Within rVV10, V_Ba^{0} (12-fold site) in Ba2SrMg (P4mm) (32-atom cell) is found to have a density of states N(E) averaged over approximately EF ± 0.4 eV of 1.377 states/eV per atom.
Mg2C3 (C2/m) was studied in RS-DDH, where its calculated maximum gap around the Fermi energy equals 2.478 eV and its calculated energy gap between occupied and unoccupied states equals 2.478 eV.
Within HISS, Pt_Ni in HfNiSi2 (P4/nmm) (1 in 8) is found to have a density of states N(E) averaged over approximately EF ± 0.4 eV of 0.393 states/eV per atom.
V_Sn^{0} (site 2 of 2) in HfZrSn2S8 (P2/m) (24-atom cell) was studied in vdW-DF-C09, where its total magnetic moment per cell equals 0.001 μB and its maximum local spin moment equals 0.000 μB.
WMo (100) (P4/nmm) (11.1 Å film) was studied in HSE12s, where its work function Φ equals 4.72 eV.
Within PBEsol, Al_W in W2B (I4/mcm) (1 in 16) is found to have a density of states N(E) averaged over approximately EF ± 0.4 eV of 0.478 states/eV per atom.
Within SG4, Si_Sb in half-Heusler ZrRuSb (1 in 8) is found to have an energy of substitution of 0.82 eV.
Within PBEsol, Cs2RbScF6 (Fm-3m) (remark: doubtful: the cell and its end members may not have kept one structure) is found to have a mixing enthalpy with respect to Fm-3m Cs3ScF6 and Fm-3m Rb3ScF6 of -33.81 meV atom⁻¹.
A neutral As-on-Ga antisite (site 1 of 2) in In3Ga2AlAs6 (Pm) (24-atom cell) was studied in PBEsol, where its calculated energy gap between occupied and unoccupied states equals 0.000 eV.
V_Au^{0} (12-fold site) in CaAu6Ge2 (P4/mmm) (36-atom cell) was studied in PBEsol, where its density of states N(E) averaged over approximately EF ± 0.4 eV equals 0.312 states/eV per atom.
Within PBEsol, O_N (site 2 of 2) in Sc5MoN6 (C2/m) (1 in 18) is found to have a density of states N(E) averaged over approximately EF ± 0.4 eV of 0.356 states/eV per atom.
Within HSE06, Tl3Cd2I7 (010) (Pbam) (7.4 Å film) is found to have an electron affinity (EA) of 3.28 eV.
Within LDA, BaPbCl4 (101) (P4/mmm) (16.3 Å film) (remark: doubtful: it includes the strain energy of another functional's geometry) is found to have a surface energy of 0.28 J/m2.
Within PBEsol, a neutral Mo-on-Pt antisite in TiMo5PtAl (Pmm2) (32-atom cell, from the pure elements) is found to have a ΔEf of 1.08 eV.
FeNi2 (I4/mmm) was studied in PET-OMat-S (machine-learned potential), where its cell volume per atom equals 11.0 Å^3/atom.
Sc2C (10-11) (R-3m) (14.1 Å film) was studied in HISS, where its density of states N(E) averaged over approximately EF ± 0.2 eV equals 0.565 states/eV per atom.
YAu2Al2 (100) (I4/mmm) (8.2 Å film) was studied in LDA, where its calculated bandgap energy equals 0.00 eV.
CaPd4P2 (001) (P4_2/mnm) (5.5 Å film) was studied in HSE06, where its work function Φ equals 3.97 eV.
Within r2SCAN, Zn_Ga (site 2 of 2) in Ga3AlAs2Sb2 (C2) (1 in 12) is found to have an energy of substitution of 0.63 eV.
Ta3Mo2 (110) (I4/mmm) (4.5 Å film) was studied in r2SCAN, where its mean nearest-neighbour distance equals 2.604 Å, its slab thickness between the outermost nuclei equals 2.166 Å and its closest atom–atom distance equals 2.592 Å.
Within HSE06, Sc5CoNi4 (110) (P4/mmm) (6.6 Å film) (remark: doubtful) is found to have a work function Φ of 3.75 eV.
ZrCoGe (Pnma) was studied in optPBE-vdW, where its density of states N(E) averaged over approximately EF ± 0.4 eV equals 0.726 states/eV per atom.
Within HSE06, ScPtGa (Pnma) is found to have a density of states N(E) averaged over approximately EF ± 0.4 eV of 0.351 states/eV per atom.
Within r2SCAN+D3(BJ), a neutral Se vacancy in C3Se2Cl4 (P21/m) (36-atom cell, from the pure elements) is found to have a ΔEf of 1.97 eV.
Within r2SCAN, Zr4Ta2SiC4 (C2/m) is found to have a formation enthalpy of -0.70 eV per atom.
Within PBEsol, Tc_Mn in a sheet of Mn2CoO6 (1 in 8) is found to have a calculated energy gap between occupied and unoccupied states of 0.045 eV.
Ta2Mo4BC3 (Amm2) was studied in TM, where its density of states N(E) averaged over approximately EF ± 0.4 eV equals 0.538 states/eV per atom.
FrVTe2 (C2/c) was studied in r2SCAN, where its closest atom–atom distance equals 2.611 Å.
V_Ge^{0} in Co2AlGe (P4/mmm) (32-atom cell) was studied in HSEsol, where its density of states N(E) averaged over approximately EF ± 0.4 eV equals 0.282 states/eV per atom.
Within HSE06, NaCdSbS3 (001) (C2/c) (16.5 Å film) is found to have a surface energy of 0.09 J/m2.
Mg2Au3Bi (110) (P4/mmm) (7.1 Å film) was studied in r2SCAN (remark: doubtful), where its density of states N(E) averaged over approximately EF ± 0.2 eV equals 0.369 states/eV per atom.
Within PBEsol, Si_Al in Cs2AlF5 (P4/mmm) (1 in 4) is found to have an energy of substitution of 4.00 eV.